DFT results

monoclinic LuGaO3 (lutetium gallium oxide) [C2/m] by r2SCAN meta-GGA → shortest Ga nearest-neighbor distance 1.837 Å
monoclinic gallia by DFT (PBEsol) → shortest Ga nearest-neighbor distance 1.840 Å
monoclinic Mg2Ga intermetallic [C2/m] by r2SCAN meta-GGA → shortest Ga nearest-neighbor distance 2.834 Å